Ra2LaSbO6 (R-3), +1.5% uniaxial strain along [11-20], other dimensions held; DFT (r2SCAN) (remark: doubtful: the reference from which the result counts may be unsound); energy relative to the unstrained cell: 1.860 meV/atom
Au1 Co1 Se2 (P63/mmc, #194); BLYP+U; density of states within about 0.2 eV of the Fermi level: 0.089 states/eV per atom
SiGeO4 (P1); DFT (r2SCAN); formation energy: -2.4 eV per atom
SnPbAuI7 (P1); DFT-PBEsol (remark: doubtful); mean electronic relative permittivity: 9.576; long-wavelength refractive index (mean over directions): 3.095
Na1 Rb1 Se1 (P4/nmm, #129); PBEsol+SOC; hole mass (harmonic mean over directions): 1.453 m_e
SrMgS2O8 (R-3), +1.5% biaxial strain in the (0001) plane; hybrid DFT (HSE06) (remark: without LO-TO splitting); highest zone-center phonon frequency: 1201 cm⁻¹
Ba2ScTaO6 (P4/mmm); DFT-PBEsol; shear modulus (Hill average): 100.3 GPa; Young's modulus (Hill average): 248.6 GPa; elastic constant C11: 281.3 GPa; elastic constant C12: 94.10 GPa; elastic constant C13: 88.11 GPa
YSH (P63/mmc), -1% biaxial strain in the (11-20) plane; hybrid DFT (HSE06); calculated smallest direct gap: 2.791 eV; energy relative to the unstrained cell: 2.072 meV/atom; mean in-plane stress, positive in tension: -2.249 GPa